## CaAgAl3 (I4mm)
DFT-PBEsol results
D(E) averaged from about 0.4 eV below to about 0.4 eV above E_F: 0.361 states/eV per atom

## L12 Ir3Ti, Pt dopant on a Ti site (Pt_Ti), site fraction 1/8
TM results
D(E) averaged from about 0.4 eV below to about 0.4 eV above E_F: 0.739 states/eV per atom

## pyrite-type PdSe2
DFT-HSE06 results
D(E) averaged from about 0.4 eV below to about 0.4 eV above E_F: 0.437 states/eV per atom

## Ga8N3P3Sb2 (Cm), Fe dopant on a Ga site (Fe_Ga) (site 3 of 8), dopant: Fe, 6.25%
DFT-PBEsol results
D(E) averaged from about 0.4 eV below to about 0.4 eV above E_F: 0.216 states/eV per atom
DOS spin polarization near E_F: -36.24 %
net spin magnetization integrated over the cell: 3.392 μ_B
largest on-site spin moment: 2.749 μ_B